compound, space group, system, theory, result
TaSb3S8, R-3m, -, r²SCAN+rVV10, F_vib including zero-point energy at 50 K 34 meV atom⁻¹; F_vib including zero-point energy at 100 K 30 meV atom⁻¹; F_vib including zero-point energy at 200 K 11 meV atom⁻¹; F_vib including zero-point energy at 298 K -18 meV atom⁻¹; F_vib including zero-point energy at 600 K -149 meV atom⁻¹; F_vib including zero-point energy at 1000 K -383 meV atom⁻¹
LaNi2Al3, Cmcm, -, r2SCAN, ρ (I ∥ a) at 300 K 17 μΩ·cm; b-axis resistivity at 300 K 26 μΩ·cm; ρc(300 K) 31 μΩ·cm
AgScW2O8, C2/c, at 600 K, r2SCAN, "median group velocity vg of the heat carriers in the most thermally resistive direction 1.8 km s⁻¹; median τph (heat carriers, lowest-κ direction) 4.4 ps"
Cu2MgSiS4, I-42m, holes, HSE06 + spin-orbit coupling, maximum PF/τ at 300 K with a Seebeck coefficient of at least 100 μV/K in magnitude 16 ×10¹⁰ W/(m K² s)